* Zn in the Cu matrix (T = 650 K): r²SCAN free energy of solute segregation to grain boundaries -0.135 eV, ΔE$_{seg}$ (deepest site) -0.183 eV, solute misfit volume 1.91 Å³
* Tc in the Ag matrix (T = 900 K): r²SCAN free energy of solute segregation to grain boundaries -0.077 eV, ΔE$_{seg}$ (deepest site) -0.057 eV, solute misfit volume -0.442 Å³
* Ni in Al at 550 K: r²SCAN free energy of solute segregation to grain boundaries -0.634 eV, ΔE$_{seg}$ (deepest site) -0.988 eV, solute misfit volume -9.05 Å³
* Br in Cu at 650 K: r²SCAN free energy of solute segregation to grain boundaries -1.11 eV, ΔE$_{seg}$ (deepest site) -1.35 eV, solute misfit volume 11.8 Å³
* P in the Cu matrix (T = 750 K): r²SCAN free energy of solute segregation to grain boundaries -0.839 eV, ΔE$_{seg}$ (deepest site) -1.05 eV, solute misfit volume 1.30 Å³
* Zr in the Cu matrix (T = 650 K): r²SCAN free energy of solute segregation to grain boundaries -1.03 eV, ΔE$_{seg}$ (deepest site) -1.22 eV, solute misfit volume 11.8 Å³
* I in the Cu matrix (T = 600 K): r²SCAN free energy of solute segregation to grain boundaries -1.27 eV, ΔE$_{seg}$ (deepest site) -1.49 eV, solute misfit volume 16.4 Å³
* S in the Cu matrix (T = 500 K): r²SCAN free energy of solute segregation to grain boundaries -0.983 eV, ΔE$_{seg}$ (deepest site) -1.27 eV, solute misfit volume 3.91 Å³
* Be in the Cu matrix (T = 600 K): r²SCAN free energy of solute segregation to grain boundaries -0.409 eV, ΔE$_{seg}$ (deepest site) -0.595 eV, solute misfit volume -2.80 Å³
* Ta in the Cu matrix (T = 450 K): r²SCAN free energy of solute segregation to grain boundaries -0.616 eV, ΔE$_{seg}$ (deepest site) -0.716 eV, solute misfit volume 7.86 Å³
* Co in the Al matrix (T = 750 K): r²SCAN free energy of solute segregation to grain boundaries -0.695 eV, ΔE$_{seg}$ (deepest site) -1.09 eV, solute misfit volume -11.0 Å³
* Sn in the Al matrix (T = 400 K): r²SCAN free energy of solute segregation to grain boundaries -0.669 eV, ΔE$_{seg}$ (deepest site) -0.892 eV, solute misfit volume 11.1 Å³
* Pd in Al at 500 K: r²SCAN free energy of solute segregation to grain boundaries -0.351 eV, ΔE$_{seg}$ (deepest site) -0.528 eV, solute misfit volume -3.66 Å³
* Sr in Al at 500 K: r²SCAN free energy of solute segregation to grain boundaries -1.74 eV, ΔE$_{seg}$ (deepest site) -2.55 eV, solute misfit volume 25.8 Å³
* Bi in Ag at 400 K: r²SCAN free energy of solute segregation to grain boundaries -0.404 eV, ΔE$_{seg}$ (deepest site) -0.623 eV, solute misfit volume 12.8 Å³
* Au in the Ag matrix (T = 800 K): r²SCAN free energy of solute segregation to grain boundaries -0.088 eV, ΔE$_{seg}$ (deepest site) -0.073 eV, solute misfit volume 0.170 Å³